DFT results

When the reaction Si-H + CH3OH → Si-OCH3 + H2 of one molecule with one Si-H bond in a-SiCN:H with 39 at.% H (modeled as Si$_{36}$N$_{22}$C$_{28}$H$_{54}$) (at one 1.49 Å bond picked for a low transition state, with the attacked Si bonded to 1 H, 2 N and 1 C, and the leaving H to 1 Si, in the product) is calculated with r²SCAN+rVV10 (remark: the glass is a bond-switching model), the Si–O distance (attacked atom to the molecule's O) is 1.66 angstrom.
We ran r²SCAN+rVV10 on the reaction Si-H + H2O → Si-OH + H2 of one molecule with one Si-H bond in Si-rich hydrogenated amorphous silicon nitride (a-SiN:H, 13 at.% H, Si$_{52}$N$_{56}$H$_{16}$ supercell) (at one 1.48 Å bond picked as typical, with the attacked Si bonded to 1 H and 3 N, and the leaving H to 1 Si, in the product) (remark: the glass is a bond-switching model) and found that its Si–O distance (attacked atom to the molecule's O) is 1.64 angstrom.